DFT results

Within transition-state theory on r2SCAN+rVV10, bis(2,4-dimethylpentadienyl)ruthenium adsorbed on a full inhibitor layer of acetylacetone (enol) (bound by Hacac + NH2* → C5H7O2* + NH3; 3.4 per nm²), less one molecule per cell, on amorphous Si3N4 with 4.3×10¹⁴ cm⁻² NH2 and 4.3×10¹⁴ cm⁻² NH (1.16 nm² supercell, gas pressure 10 Pa) (remark: not checked against measurements; one patch of a glass that a learned potential made; the slab has a lower form; with estimated vibrations) is found to have a log10(θ) at adsorption-desorption equilibrium for the intact molecule, 250 °C, reactions ignored of -7.6.

Bis(2,4-dimethylpentadienyl)ruthenium adsorbed on a full inhibitor layer of acetic acid (bound by AcOH + OH* → C2H3O2* + H2O; 0.7 per nm²) on methylated amorphous SiO2 with 2.8 × 10¹⁴ Si-CH3/cm² and 1.4 × 10¹⁴ OH/cm² (SiOCH model) (1.45 nm² supercell, gas pressure 10 Pa) was studied in transition-state theory on rev-vdW-DF2//r2SCAN+rVV10 (remark: not checked against measurements; one patch of a glass that a learned potential made; the slab may have a lower form; with estimated vibrations), where its log10(θ) at adsorption-desorption equilibrium for the intact molecule, 250 °C, reactions ignored equals -10.4.

Within transition-state theory on r2SCAN+rVV10, MoF6 adsorbed on a full inhibitor layer of pyridine (bound by pyridine → C5H4N* + ½ H2; 4.7 per nm²) on bare W(110) (1.48 nm² cell, gas at 10 Pa) (remark: not checked against measurements; each molecule is taken to wait as the bound ion; the adsorbed precursor is ionized, so this holds only at about one per cell; with estimated vibrations) is found to have a log10(θ) at adsorption-desorption equilibrium for the intact molecule, 400 °C, reactions ignored of 0.0.

MoO2Cl2 adsorbed on a full inhibitor layer of 1-octanethiol (bound by OctSH + OH* → C8H17S* + H2O; 4.5 per nm²), less one molecule per cell, on amorphous Al2O3 with 7.2 OH per nm² (1.11 nm² cell, gas at 10 Pa) was studied in transition-state theory on optB88-vdW//r2SCAN+rVV10 (remark: not checked against measurements; one patch of a glass that a learned potential made; the slab has a lower form; with estimated vibrations), where its log10(θ) at adsorption-desorption equilibrium for the intact molecule, 400 °C, reactions ignored equals -8.2.

Within transition-state theory on r2SCAN+rVV10, (cyclopentadienyl)trimethoxohafnium adsorbed on a full inhibitor layer of butanethiol (bound by BuSH → C4H9S* + ½ H2; 5.7 per nm²), less one molecule per cell, on clean (0001) facet of Ru (1.57 nm² supercell, gas pressure 10 Pa) (remark: not checked against measurements; with estimated vibrations) is found to have a log10(θ) at adsorption-desorption equilibrium for the intact molecule, 250 °C, reactions ignored of -8.3.

Within transition-state theory on r2SCAN+rVV10, tricarbonyl(trimethylenemethane)ruthenium adsorbed on a full inhibitor layer of trimethoxy(propyl)silane (bound by Si(nPr)(OMe)3 + H* → SiC5H13O2* + CH4O; 2.5 per nm²), less one molecule per cell, on OH-terminated amorphous HfO2 (6.7 OH nm⁻²) (1.19 nm² supercell, gas pressure 10 Pa) (remark: not checked against measurements; one patch of a glass that a learned potential made; with estimated vibrations) is found to have a log10(θ) at adsorption-desorption equilibrium for the intact molecule, 250 °C, reactions ignored of -7.7.

Bis(ethylcyclopentadienyl)ruthenium adsorbed on a full inhibitor layer of pivalic acid (bound by tBuCOOH → C5H9O2* + ½ H2; 3.9 per nm²), less one molecule per cell, on clean TiN(100) surface (1.78 nm² supercell, gas pressure 10 Pa) was studied in transition-state theory on rev-vdW-DF2//r2SCAN+rVV10 (remark: not checked against measurements; its electronic state is in doubt; with estimated vibrations), where its log10(θ) at adsorption-desorption equilibrium for the intact molecule, 250 °C, reactions ignored equals -10.2.

MoCl5 adsorbed on a full inhibitor layer of acetylacetone (enol) (bound by Hacac → C5H7O2* + ½ H2; 2.7 per nm²) on bare Cu(111) (1.48 nm² cell, gas at 10 Pa) was studied in transition-state theory on rev-vdW-DF2//r2SCAN+rVV10 (remark: not checked against measurements; the inhibitors move aside, over an unknown barrier; with estimated vibrations), where its log10(θ) at adsorption-desorption equilibrium for the intact molecule, 400 °C, reactions ignored equals 0.0.